Computed values

gas-phase reaction GeCl3(NC4H8) → GeCl3 + NC4H8, NC4H8: pyrrolidino
functional: a collision-limit estimate on r²SCAN-D4//PBE0-D3(BJ)
remark: not checked against measurements
log10 of an upper bound on the high-pressure rate constant in s⁻¹ (200 °C): -9.2
log10 of an upper bound on the high-pressure rate constant in s⁻¹ (300 °C): -4.0
log10 of an upper bound on the high-pressure rate constant in s⁻¹ (400 °C): -0.5

gas-phase reaction AlEtCl2 → AlEtCl + Cl
functional: a collision-limit estimate on r²SCAN-D4//PBE0-D3(BJ)
remark: not checked against measurements
log10 of an upper bound on the high-pressure rate constant in s⁻¹ (200 °C): -36.5
log10 of an upper bound on the high-pressure rate constant in s⁻¹ (300 °C): -27.1
log10 of an upper bound on the high-pressure rate constant in s⁻¹ (400 °C): -20.5

gas-phase reaction SiMe3Et → SiMe3 + Et
functional: a collision-limit estimate on ωB97M(2)//PBE0-D3(BJ)
remark: not checked against measurements
log10 of an upper bound on the high-pressure rate constant in s⁻¹ (200 °C): -21.7
log10 of an upper bound on the high-pressure rate constant in s⁻¹ (300 °C): -14.5
log10 of an upper bound on the high-pressure rate constant in s⁻¹ (400 °C): -9.4

gas-phase reaction AlEt3(PH3) → AlEt3 + PH3
functional: a collision-limit estimate on ωB97M(2)//PBE0-D3(BJ)
remark: not checked against measurements
log10 of an upper bound on the high-pressure rate constant in s⁻¹ (200 °C): 12.4

gas-phase reaction GaH2(NEtMe) → GaH2 + NEtMe
functional: a collision-limit estimate on ωB97M(2)//PBE0-D3(BJ)
remark: not checked against measurements
log10 of an upper bound on the high-pressure rate constant in s⁻¹ (200 °C): -19.2
log10 of an upper bound on the high-pressure rate constant in s⁻¹ (300 °C): -12.6
log10 of an upper bound on the high-pressure rate constant in s⁻¹ (400 °C): -8.0

gas-phase reaction ReCp(CO)2(SMe2) → ReCp(CO)(SMe2) + CO
functional: a collision-limit estimate on r²SCAN-D4//PBE0-D3(BJ)
remark: not checked against measurements
log10 of an upper bound on the high-pressure rate constant in s⁻¹ (200 °C): -14.6
log10 of an upper bound on the high-pressure rate constant in s⁻¹ (300 °C): -8.8
log10 of an upper bound on the high-pressure rate constant in s⁻¹ (400 °C): -4.8

gas-phase reaction HfCp2(OtBu)2 → HfCp2(OtBu) + OtBu
functional: a collision-limit estimate on r²SCAN-D4//PBE0-D3(BJ)
remark: not checked against measurements
log10 of an upper bound on the high-pressure rate constant in s⁻¹ (200 °C): -23.5
log10 of an upper bound on the high-pressure rate constant in s⁻¹ (300 °C): -15.8
log10 of an upper bound on the high-pressure rate constant in s⁻¹ (400 °C): -10.4

the gas-phase reaction AlMe2(CH2Ph) → AlMe2 + CH2Ph
functional: a collision-limit estimate on CCSD(T)//PBE0-D3(BJ)
remark: not checked against measurements
log10 of an upper bound on the high-pressure rate constant in s⁻¹ (200 °C): -13.7
log10 of an upper bound on the high-pressure rate constant in s⁻¹ (300 °C): -7.9
log10 of an upper bound on the high-pressure rate constant in s⁻¹ (400 °C): -3.9

gas-phase reaction Si(NHMe)(OMe)3 → Si(OMe)3 + NHMe
functional: a collision-limit estimate on ωB97M(2)//PBE0-D3(BJ)
remark: not checked against measurements
log10 of an upper bound on the high-pressure rate constant in s⁻¹ (200 °C): -31.2
log10 of an upper bound on the high-pressure rate constant in s⁻¹ (300 °C): -22.4
log10 of an upper bound on the high-pressure rate constant in s⁻¹ (400 °C): -16.2

gas-phase reaction WOF4(NH3) → WOF4 + NH3
functional: a collision-limit estimate on ωB97M(2)//PBE0-D3(BJ)
remark: not checked against measurements
log10 of an upper bound on the high-pressure rate constant in s⁻¹ (200 °C): 5.7
log10 of an upper bound on the high-pressure rate constant in s⁻¹ (300 °C): 7.7
log10 of an upper bound on the high-pressure rate constant in s⁻¹ (400 °C): 9.1

the gas-phase reaction InMe2(Me-amd) → InMe2 + Me-amd, Me-amd: N,N'-dimethylacetamidinato
functional: a collision-limit estimate on ωB97M(2)//PBE0-D3(BJ)
remark: not checked against measurements
log10 of an upper bound on the high-pressure rate constant in s⁻¹ (200 °C): -20.3
log10 of an upper bound on the high-pressure rate constant in s⁻¹ (300 °C): -13.2
log10 of an upper bound on the high-pressure rate constant in s⁻¹ (400 °C): -8.3

gas-phase reaction Al(OSiMe3)3 → Al(OSiMe3)2 + OSiMe3
functional: a collision-limit estimate on ωB97M(2)//PBE0-D3(BJ)
remark: not checked against measurements
log10 of an upper bound on the high-pressure rate constant in s⁻¹ (200 °C): -41.3
log10 of an upper bound on the high-pressure rate constant in s⁻¹ (300 °C): -30.5
log10 of an upper bound on the high-pressure rate constant in s⁻¹ (400 °C): -22.9

gas-phase reaction AlMe2 → AlMe + Me
functional: a collision-limit estimate on r²SCAN-D4//PBE0-D3(BJ)
remark: not checked against measurements
log10 of an upper bound on the high-pressure rate constant in s⁻¹ (200 °C): -5.3
log10 of an upper bound on the high-pressure rate constant in s⁻¹ (300 °C): -1.4
log10 of an upper bound on the high-pressure rate constant in s⁻¹ (400 °C): 1.3

gas-phase reaction Zr(OSiMe3)4 → Zr(OSiMe3)3 + OSiMe3
functional: a collision-limit estimate on PBE0-D3(BJ)
remark: not checked against measurements
log10 of an upper bound on the high-pressure rate constant in s⁻¹ (200 °C): -39.7
log10 of an upper bound on the high-pressure rate constant in s⁻¹ (300 °C): -29.1
log10 of an upper bound on the high-pressure rate constant in s⁻¹ (400 °C): -21.6

gas-phase reaction AsH2(NEt2) → AsH2 + NEt2
functional: a collision-limit estimate on PBE0-D3(BJ)
remark: not checked against measurements
log10 of an upper bound on the high-pressure rate constant in s⁻¹ (200 °C): -4.1
log10 of an upper bound on the high-pressure rate constant in s⁻¹ (300 °C): -0.2
log10 of an upper bound on the high-pressure rate constant in s⁻¹ (400 °C): 2.6

gas-phase reaction ZnH(OtBu) → ZnH + OtBu
functional: a collision-limit estimate on CCSD(T)//PBE0-D3(BJ)
remark: not checked against measurements
log10 of an upper bound on the high-pressure rate constant in s⁻¹ (200 °C): -26.2
log10 of an upper bound on the high-pressure rate constant in s⁻¹ (300 °C): -18.5
log10 of an upper bound on the high-pressure rate constant in s⁻¹ (400 °C): -13.1